Calculated properties

compound; space group; theory; remark; energy of mixing from Y2Sc3N5 and Ga2Sc3N5 in the C2/m structure [meV/atom]
YGaSc₃N₅; Cm; LDA; doubtful: it includes the strain energy of another functional's geometry; 33.92